Calculated properties

According to r2SCAN+rVV10, BiAl2Te4 (space group P4/nnc) has a second-order elastic constant C11 of 41.8 GPa, a second-order elastic constant C12 of 4.8 GPa, a second-order elastic constant C13 of 10.8 GPa, a second-order elastic constant C33 of 65.8 GPa, a second-order elastic constant C44 of 17.1 GPa and a second-order elastic constant C66 of 13.1 GPa.

According to DFT (r2SCAN), LaYAg4 (space group Cmmm) has a second-order elastic constant C11 of 121 GPa, a second-order elastic constant C12 of 62.8 GPa, a second-order elastic constant C13 of 23.8 GPa, a second-order elastic constant C22 of 112 GPa, a second-order elastic constant C23 of 65.9 GPa and a second-order elastic constant C33 of 121 GPa.

According to r2SCAN+rVV10, BaSrAg2As2 (space group P-3m1) has a second-order elastic constant C11 of 129 GPa, a second-order elastic constant C12 of 42.1 GPa, a second-order elastic constant C13 of 28.3 GPa, a second-order elastic constant C33 of 71.8 GPa, a second-order elastic constant C44 of 32.3 GPa and a second-order elastic constant C14 of 4.8 GPa.

At the r2SCAN+U level, KNi(SeO4)2 (space group P-1) shows a second-order elastic constant C11 of 90.1 GPa, a second-order elastic constant C12 of 31.2 GPa, a second-order elastic constant C13 of 17.9 GPa, a second-order elastic constant C22 of 99.4 GPa, a second-order elastic constant C23 of 19.4 GPa and a second-order elastic constant C33 of 43.5 GPa.

At the DFT (r2SCAN) level, V6AlP (space group Pm-3) shows a second-order elastic constant C11 of 332 GPa, a second-order elastic constant C12 of 123 GPa and a second-order elastic constant C44 of 76.6 GPa.

At the r2SCAN+rVV10 level, Hg3AsSe4I (space group P63mc) shows a second-order elastic constant C11 of 67.9 GPa, a second-order elastic constant C12 of 28.0 GPa, a second-order elastic constant C13 of 17.7 GPa, a second-order elastic constant C33 of 24.6 GPa and a second-order elastic constant C44 of 11.2 GPa.

According to DFT (r2SCAN), Ba5Ru2O10 (space group C222_1) has a second-order elastic constant C44 of 33.8 GPa, a second-order elastic constant C55 of 38.2 GPa and a second-order elastic constant C66 of 32.4 GPa.

According to DFT (r2SCAN), SrLaAgAu (space group Amm2) has a second-order elastic constant C44 of 14.1 GPa, a second-order elastic constant C55 of 20.0 GPa and a second-order elastic constant C66 of 20.1 GPa.

According to DFT (r2SCAN), DyNiP (space group P6_3/mmc) has a second-order elastic constant C11 of 256 GPa, a second-order elastic constant C12 of 107 GPa, a second-order elastic constant C13 of 91.8 GPa, a second-order elastic constant C33 of 161 GPa and a second-order elastic constant C44 of 73.5 GPa.

At the DFT (r2SCAN) level, Sc6ZnP2S3 (space group C2/m) shows a second-order elastic constant C44 of 80.1 GPa, a second-order elastic constant C55 of 42.5 GPa, a second-order elastic constant C66 of 40.0 GPa, a second-order elastic constant C15 of 17.8 GPa, a second-order elastic constant C25 of -11.1 GPa and a second-order elastic constant C35 of -13.0 GPa.

According to DFT (r2SCAN), Na3CaB5O10 (space group P-1) has a second-order elastic constant C44 of 25.6 GPa, a second-order elastic constant C55 of 28.7 GPa, a second-order elastic constant C66 of 19.6 GPa, a second-order elastic constant C14 of 10.5 GPa, a second-order elastic constant C15 of 12.8 GPa and a second-order elastic constant C16 of -0.9 GPa.

At the r2SCAN+rVV10 level, C14H10Cl4Fe2N8 (space group P21/c) shows a second-order elastic constant C44 of 6.9 GPa, a second-order elastic constant C55 of 9.0 GPa, a second-order elastic constant C66 of 6.4 GPa, a second-order elastic constant C15 of 10.0 GPa, a second-order elastic constant C25 of -1.7 GPa and a second-order elastic constant C35 of -0.5 GPa.

At the DFT (r2SCAN) level, Ca3ZnGa2 (space group Cmmm) shows a second-order elastic constant C44 of 42.4 GPa, a second-order elastic constant C55 of 42.7 GPa and a second-order elastic constant C66 of 12.9 GPa.

According to r2SCAN+rVV10, BiSc6Te5 (space group C2/m) has a second-order elastic constant C11 of 113 GPa, a second-order elastic constant C12 of 38.1 GPa, a second-order elastic constant C13 of 55.8 GPa, a second-order elastic constant C22 of 113 GPa, a second-order elastic constant C23 of 55.5 GPa and a second-order elastic constant C33 of 95.6 GPa.

At the r2SCAN+rVV10 level, La6RhSe3S2 (space group C2/m) shows a second-order elastic constant C44 of 65.2 GPa, a second-order elastic constant C55 of 28.1 GPa, a second-order elastic constant C66 of 28.9 GPa, a second-order elastic constant C15 of 7.9 GPa, a second-order elastic constant C25 of -7.4 GPa and a second-order elastic constant C35 of -5.7 GPa.

At the DFT (r2SCAN) level, Ba3Mg7Sn4 (space group C2/m) shows a second-order elastic constant C11 of 81.5 GPa, a second-order elastic constant C12 of 17.8 GPa, a second-order elastic constant C13 of 10.1 GPa, a second-order elastic constant C22 of 79.5 GPa, a second-order elastic constant C23 of 30.0 GPa and a second-order elastic constant C33 of 58.4 GPa.

At the DFT (r2SCAN) level, Ba2InGaO5 (space group Imma) shows a second-order elastic constant C44 of 48.7 GPa, a second-order elastic constant C55 of 54.1 GPa and a second-order elastic constant C66 of 52.2 GPa.

According to DFT (r2SCAN), Cu13Si2 (space group P-1) has a second-order elastic constant C45 of 28.2 GPa, a second-order elastic constant C46 of -1.6 GPa and a second-order elastic constant C56 of -0.7 GPa.

According to DFT (r2SCAN), ScSbO4 (space group P21/c) has a second-order elastic constant C44 of 140 GPa, a second-order elastic constant C55 of 101 GPa, a second-order elastic constant C66 of 169 GPa, a second-order elastic constant C15 of 41.8 GPa, a second-order elastic constant C25 of -16.0 GPa and a second-order elastic constant C35 of 29.6 GPa.

At the DFT (r2SCAN) level, monoclinic K3Fe(CN)6 (space group P21/c) shows a second-order elastic constant C44 of 5.9 GPa, a second-order elastic constant C55 of 10.2 GPa, a second-order elastic constant C66 of 1.4 GPa, a second-order elastic constant C15 of -2.0 GPa, a second-order elastic constant C25 of 2.3 GPa and a second-order elastic constant C35 of 2.2 GPa.

At the DFT (r2SCAN) level, Mg2PdCuGa4 (space group Amm2) shows a second-order elastic constant C11 of 124 GPa, a second-order elastic constant C12 of 78.5 GPa, a second-order elastic constant C13 of 64.0 GPa, a second-order elastic constant C22 of 147 GPa, a second-order elastic constant C23 of 52.6 GPa and a second-order elastic constant C33 of 155 GPa.

According to DFT (r2SCAN), Hf4NbC5 (space group R-3m) has a second-order elastic constant C11 of 528 GPa, a second-order elastic constant C12 of 121 GPa, a second-order elastic constant C13 of 129 GPa, a second-order elastic constant C33 of 519 GPa, a second-order elastic constant C44 of 209 GPa and a second-order elastic constant C14 of 12.4 GPa.

At the r2SCAN+U level, Ruddlesden-Popper Sr3Fe2O7 shows a second-order elastic constant C11 of 241 GPa, a second-order elastic constant C12 of 83.2 GPa, a second-order elastic constant C13 of 90.2 GPa, a second-order elastic constant C33 of 243 GPa, a second-order elastic constant C44 of 78.6 GPa and a second-order elastic constant C66 of 94.7 GPa.

At the DFT (r2SCAN) level, BaSrGe (space group Pnma) shows a second-order elastic constant C11 of 43.6 GPa, a second-order elastic constant C12 of 14.5 GPa, a second-order elastic constant C13 of 21.5 GPa, a second-order elastic constant C22 of 51.4 GPa, a second-order elastic constant C23 of 20.5 GPa and a second-order elastic constant C33 of 47.5 GPa.

According to DFT (r2SCAN), SrLa2ZrO6 (space group R3) has a second-order elastic constant C15 of 9.4 GPa.

At the DFT (r2SCAN) level, Zr3TiO8 (space group I-42m) (remark: elastically unstable) shows a second-order elastic constant C11 of 405 GPa, a second-order elastic constant C12 of 169 GPa, a second-order elastic constant C13 of 95.8 GPa, a second-order elastic constant C33 of 312 GPa, a second-order elastic constant C44 of 20.9 GPa and a second-order elastic constant C66 of -5.2 GPa.

According to r2SCAN+rVV10, HgZnTe2 (space group I-42d) has a second-order elastic constant C11 of 63.1 GPa, a second-order elastic constant C12 of 40.2 GPa, a second-order elastic constant C13 of 40.1 GPa, a second-order elastic constant C33 of 61.7 GPa, a second-order elastic constant C44 of 26.1 GPa and a second-order elastic constant C66 of 26.5 GPa.

At the r2SCAN+rVV10 level, Sr3AsP2 (space group P-62m) shows a second-order elastic constant C11 of 84.3 GPa, a second-order elastic constant C12 of 34.3 GPa, a second-order elastic constant C13 of 26.6 GPa, a second-order elastic constant C33 of 84.6 GPa and a second-order elastic constant C44 of 29.9 GPa.

At the r2SCAN+U+rVV10 level, CsW3Cl9 (space group P-3) shows a second-order elastic constant C15 of -3.8 GPa.

According to DFT (r2SCAN), Ni2Pd4As3 (space group Amm2) has a second-order elastic constant C11 of 189 GPa, a second-order elastic constant C12 of 143 GPa, a second-order elastic constant C13 of 131 GPa, a second-order elastic constant C22 of 199 GPa, a second-order elastic constant C23 of 138 GPa and a second-order elastic constant C33 of 190 GPa.

At the DFT (r2SCAN) level, SmZn5 (space group P6/mmm) shows a second-order elastic constant C11 of 139 GPa, a second-order elastic constant C12 of 66.3 GPa, a second-order elastic constant C13 of 54.8 GPa, a second-order elastic constant C33 of 180 GPa and a second-order elastic constant C44 of 66.9 GPa.

At the DFT (r2SCAN) level, ZnO (space group P3m1) shows a second-order elastic constant C11 of 215 GPa, a second-order elastic constant C12 of 128 GPa, a second-order elastic constant C13 of 108 GPa, a second-order elastic constant C33 of 233 GPa, a second-order elastic constant C44 of 36.3 GPa and a second-order elastic constant C14 of -13.7 GPa.